{"formula": "wurtzite AlSb", "sg": "P63mc", "xc": "DD-r2SCANH with spin-orbit coupling", "calculated band gap [eV]": 1.61, "expt.": "AlSb (sphalerite, F-43m): band gap = 1.58 eV (300 K, indirect)"}
{"formula": "B9C2N9", "sg": "#160", "xc": "HSE06", "calculated band gap [eV]": 5.06}
{"formula": "CuGeSi3As3", "sg": "#160", "xc": "HSE06", "calculated band gap [eV]": 0.00}
{"formula": "MgZn3Sb4", "sg": "Pc", "xc": "r2SCAN+rVV10", "calculated band gap [eV]": 0.51}
{"formula": "MgGa(CN2)N", "sg": "#156", "xc": "r2SCANh", "calculated band gap [eV]": 3.88}
{"formula": "PbYBiZrO6", "sg": "#146", "xc": "HSE06", "calculated band gap [eV]": 4.13}
{"formula": "Cs5Tl3Ni8Cr12O48", "sg": "#146", "xc": "r2SCAN+U", "calculated band gap [eV]": 2.78}
{"formula": "Zn2BiSb3", "sg": "#14", "xc": "HSE06", "calculated band gap [eV]": 0.55}
{"formula": "KTlBi2Te4", "sg": "#166", "xc": "r2SCAN+rVV10", "calculated band gap [eV]": 0.83}
{"formula": "NaCaI3", "sg": "R3c", "xc": "DD-r2SCANH with spin-orbit coupling", "calculated band gap [eV]": 6.05}
{"formula": "CaMg4O5", "sg": "#166", "xc": "HSE06", "calculated band gap [eV]": 6.01}
{"formula": "AgThNSe", "sg": "#129", "xc": "HSE06", "calculated band gap [eV]": 1.68}
{"formula": "Rb3ReO5", "sg": "#14", "xc": "r2SCAN0", "calculated band gap [eV]": 5.26}
{"formula": "Ag3Al5Se9", "sg": "#14", "xc": "HSE06", "calculated band gap [eV]": 2.52}
{"formula": "NaMg6GaO8", "sg": "#225", "xc": "r2SCANh", "calculated band gap [eV]": 6.18}
{"formula": "Li4MoO5", "sg": "#15", "xc": "r2SCAN+U", "calculated band gap [eV]": 2.57}